Simulation summary

- alpha-quartz silicon(IV) oxide (space group P3221), Pb_Si defect, +1 charge state, S = 1/2, symmetry close to C1: r2SCAN on HSE06 geometries (remark: HSE06, which gave the structure, may spread the hole too far) sum of O atomic spin populations 1.03 electrons, sum of Pb atomic spin populations -0.01 electrons, sum of Si atomic spin populations -0.03 electrons
- wurtzite ZnO (space group P63mc), P on O's site, charge 0, spin 1/2, about C1 symmetry: DD-PBE0 on HSE06 geometries sum of O atomic spin populations 0.26 electrons, sum of P atomic spin populations 0.54 electrons, sum of Zn atomic spin populations 0.20 electrons
- cubic Y2O3 (space group Ia-3), interstitial O, charge -1, spin 1/2, about C1 symmetry: r2SCAN on HSE06 geometries (remark: this charge is never the stable one) sum of O atomic spin populations 1.01 electrons, sum of Y atomic spin populations -0.01 electrons
- tetragonal strontium titanium trioxide, V_Ti defect, -1 charge state, S = 1/2, symmetry close to C1: PBEsol on HSE06 geometries (remark: this charge is never the stable one; the state is in doubt; some of the distortion may be the host's own) sum of O atomic spin populations 0.99 electrons, sum of Sr atomic spin populations 0.00 electrons, sum of Ti atomic spin populations 0.01 electrons